crystal  space group  system  method  result
cubic calcium metasilicate perovskite  Pm-3m, no. 221  +2% uniaxial strain along [001], other dimensions held  r²SCAN  strain energy 4.160 meV atom⁻¹; uniaxial stress σ (positive in tension) 7.080 GPa
In3N2P  P3m1  +3% uniaxial strain along [11-20], other dimensions held  SevenNet-0 (machine-learned potential)  strain energy 6.542 meV atom⁻¹; uniaxial stress σ (positive in tension) 3.618 GPa
F6NaRb2Tl  R-3, no. 148  -2.25% biaxial strain in the (0001) plane  LDA  strain energy 3.470 meV atom⁻¹; average in-plane stress (σxx + σyy)/2 (tensile > 0) -1.572 GPa
Ag2Cl6PbSr  R-3, no. 148  +1.5% uniaxial strain along [1-100], other dimensions held  GGA-PBEsol  strain energy 0.659 meV atom⁻¹; uniaxial stress σ (positive in tension) 0.500 GPa
AsAuSi  R3m, no. 160  +1.5% uniaxial strain along [11-20]  PET-OMAD-S (machine-learned potential)  strain energy 1.199 meV atom⁻¹; uniaxial stress σ (positive in tension) 1.127 GPa
GeSi3  R3m  -1.6% biaxial strain in the (0001) plane  GGA-PBEsol  strain energy 7.037 meV atom⁻¹; average in-plane stress (σxx + σyy)/2 (tensile > 0) -3.490 GPa
chalcopyrite zinc germanium arsenide  -  +3.6% biaxial strain in the (110) plane  r²SCAN  strain energy 26.17 meV atom⁻¹; average in-plane stress (σxx + σyy)/2 (tensile > 0) 4.903 GPa
ScAlN2  R-3m  -0.8% uniaxial strain along [11-20]  r²SCAN  strain energy 0.870 meV atom⁻¹; uniaxial stress σ (positive in tension) -3.356 GPa
Ca2SSe2Sr  Immm, no. 71  -3.6% biaxial strain in the (001) plane  vdW-DF3-opt1  strain energy 24.96 meV atom⁻¹; average in-plane stress (σxx + σyy)/2 (tensile > 0) -4.516 GPa
CaGeN  P4/nmm  +3% uniaxial strain along [001], other dimensions held  MACE-MPA-0 (machine-learned potential)  strain energy 9.328 meV atom⁻¹; uniaxial stress σ (positive in tension) 5.854 GPa
K2SrSnTe4  I-42m  -1.5% uniaxial strain along [100]  r²SCAN  strain energy 0.765 meV atom⁻¹; uniaxial stress σ (positive in tension) -0.449 GPa
zinc-blende ZnS  -  +6.75% shear strain between [110] and [001]  BLYP+D3(BJ)  strain energy 13.27 meV atom⁻¹; shear stress 3.231 GPa